Be-alloyed rock-salt MgO containing 4 Be in place of Mg per 16 formula units (single SQS, (001) film coherently strained to NbN, space group P1) was studied in PBEsol (remark: not checked against measurements; the rock-salt cell is far from its ideal form), where its softest optical mode frequency at Γ (32 atoms per cell, LO-TO splitting not included) equals 90 cm^-1.
Within r2SCAN+rVV10, the reaction Si-O + HCl → Si-Cl + H-O of one molecule with one Si-O bond in MgSiO3 (amorphous) (one 1.55 Å bond selected for a low-lying TS, attacked Si [4 O], leaving O [1 Si, 1 Mg], angle 151° to the bond, product) (remark: a learned potential made the glass; other bonds change too; the molecule falls apart with no barrier; the attacked bond doesn't fully break) is found to have a Si–O distance (attacked atom to leaving atom) of 1.68 angstrom, a Si–Cl distance (attacked atom to the molecule's Cl) of 2.26 angstrom, an internuclear distance r from the transferred H to the Cl of the attacking molecule of 3.57 angstrom and an O···H distance (leaving atom to transferred atom) of 0.98 angstrom.
Within r2SCAN+rVV10, the reaction O-AlMeCl* + H → O-AlMe* + HCl (ligand's removal by a hydrogen atom; following O-H* + AlMe2Cl → O-AlMeCl* + CH4; the grafted Al is bonded to one O and one OH of the surface) on α-cristobalite SiO2(101) with 4.9 single silanols per nm² (1.63 nm² cell) (remark: not checked against measurements) is found to have a ΔE from infinitely separated reactants to infinitely separated products of 1.03 eV, a relative energy of the adsorbed product state before desorption (separated reactants = 0) of 0.72 eV and a volatile by-product desorption energy of 0.31 eV.
one selenium atom on free-standing monolayer hexagonal BN with a 21.8° tilt boundary made of pentagons and heptagons, with B–B bonds (faces of the relaxed defect differ, and one is labelled the upper face) was studied in transition-state theory on r2SCAN+rVV10 (remark: not checked against measurements; bonds of the sheet break open; the atom probably desorbs more easily than it passes; rough, by a factor of ten or more; no tunnelling), where its base-10 log of the rate constant for penetrating the sheet in s⁻¹, from the site reached on landing from above, at 25 °C equals -82.3, its log10 of the prefactor for crossing the barrier through the sheet in s⁻¹ (from where it lands from above, 25 °C) equals 12.2, its base-10 log of the rate constant for penetrating the sheet in s⁻¹, from the site reached on landing from above, at 400 °C equals -29.6 and its log10 of the prefactor for crossing the barrier through the sheet in s⁻¹ (from where it lands from above, 400 °C) equals 12.2.